crystal & symmetry & functional & result \\
\hline
Zr2N2Se & Immm & r2SCAN & average QTAIM charge of Zr 2.33 e; average QTAIM charge of N -1.70 e; average QTAIM charge of Se -1.25 e \\
copper magnesium tin telluride (Cu2MgSnTe4) & Pmn21 & r2SCAN+rVV10 & average QTAIM charge of Cu 0.22 e; average QTAIM charge of Mg 1.59 e; average QTAIM charge of Sn 0.77 e; average QTAIM charge of Te -0.70 e \\
Ti5Te6Se2 & C2/m & r2SCAN+rVV10 & average QTAIM charge of Ti 1.46 e; average QTAIM charge of Te -0.88 e; average QTAIM charge of Se -1.02 e \\
ordered Rb0.5K0.5FeSe2 & C2 & r2SCAN+rVV10 & average QTAIM charge of Rb 0.81 e; average QTAIM charge of K 0.84 e; average QTAIM charge of Fe 0.95 e; average QTAIM charge of Se -0.89 e \\
Ac4B4Br5 & C2/m & r2SCAN+rVV10 & average QTAIM charge of Ac 1.85 e; average QTAIM charge of B -0.84 e; average QTAIM charge of Br -0.80 e \\
yttrium silver oxide (YAgO3) & Pbcm & r2SCAN & average QTAIM charge of Ag 1.15 e; average QTAIM charge of Y 2.28 e; average QTAIM charge of O -1.14 e \\
PtAu4 intermetallic & I4/m & r2SCAN & average QTAIM charge of Pt -0.11 e; average QTAIM charge of Au 0.03 e \\
Zr6Tl4CCl18 & C2/m & r2SCAN+rVV10 & average QTAIM charge of Tl 0.78 e; average QTAIM charge of Zr 1.99 e; average QTAIM charge of C -2.45 e; average QTAIM charge of Cl -0.70 e \\
FrTe3Se & P-1 & r2SCAN+rVV10 & average QTAIM charge of Fr 0.80 e; average QTAIM charge of Te -0.09 e; average QTAIM charge of Se -0.53 e \\
HfCuBi intermetallic & I4/mmm & r2SCAN+rVV10 & average QTAIM charge of Hf 1.13 e; average QTAIM charge of Cu -0.69 e; average QTAIM charge of Bi -0.43 e \\
Ti2NbAl3 intermetallic & Cmmm & r2SCAN & average QTAIM charge of Ti 0.89 e; average QTAIM charge of Nb -0.30 e; average QTAIM charge of Al -0.50 e \\
calcium nickel phosphide (Ca3Ni2P3) & Cmcm & r2SCAN & average QTAIM charge of Ca 1.39 e; average QTAIM charge of Ni -0.34 e; average QTAIM charge of P -1.16 e \\
PdAsSe & P213 & r2SCAN & average QTAIM charge of Pd 0.05 e; average QTAIM charge of As 0.28 e; average QTAIM charge of Se -0.33 e \\
strontium calcium silver germanide (SrCaAgGe) & F-43m & r2SCAN & average QTAIM charge of Sr 1.31 e; average QTAIM charge of Ca 1.36 e; average QTAIM charge of Ag -0.93 e; average QTAIM charge of Ge -1.73 e \\
lithium thallium technetium fluoride (LiTlTcF6) & P-31c & r2SCAN & average QTAIM charge of Li 0.92 e; average QTAIM charge of Tl 0.94 e; average QTAIM charge of Tc 2.40 e; average QTAIM charge of F -0.71 e \\
strontium tantalum nitride (Sr3TaN3) & P63/m & r2SCAN & average QTAIM charge of Sr 1.43 e; average QTAIM charge of Ta 1.26 e; average QTAIM charge of N -1.85 e \\
MnCuAsO6 & P-31c & r2SCAN+U & average QTAIM charge of Cu 1.49 e; average QTAIM charge of Mn 2.03 e; average QTAIM charge of As 2.89 e; average QTAIM charge of O -1.07 e \\
Ti3VRu4 intermetallic & Pmmm & r2SCAN & average QTAIM charge of Ti 1.45 e; average QTAIM charge of V 1.07 e; average QTAIM charge of Ru -1.36 e \\
lanthanum manganese gallium selenide (La3MnGaSe7) & P63 & r2SCAN+rVV10 & average QTAIM charge of La 1.86 e; average QTAIM charge of Mn 1.11 e; average QTAIM charge of Ga 1.08 e; average QTAIM charge of Se -1.11 e \\
Y2Cu7Ga3 intermetallic & P2/m & r2SCAN & average QTAIM charge of Y 1.71 e; average QTAIM charge of Cu -0.39 e; average QTAIM charge of Ga -0.24 e \\
titanium aluminum silicide (TiAlSi) & Cmcm & r2SCAN & average QTAIM charge of Ti 1.10 e; average QTAIM charge of Al 0.00 e; average QTAIM charge of Si -1.10 e \\
FeP4O11 & P21/c & r2SCAN+U & average QTAIM charge of Fe 1.64 e; average QTAIM charge of P 3.87 e; average QTAIM charge of O -1.56 e \\
bismuth titanium sulfide (BiTiS3) & Pnma & r2SCAN+rVV10 & average QTAIM charge of Bi 1.33 e; average QTAIM charge of Ti 1.71 e; average QTAIM charge of S -1.01 e \\
manganese hafnium selenide (MnHf3Se8) & R-3m & r2SCAN+rVV10 & average QTAIM charge of Mn 1.18 e; average QTAIM charge of Hf 2.08 e; average QTAIM charge of Se -0.93 e \\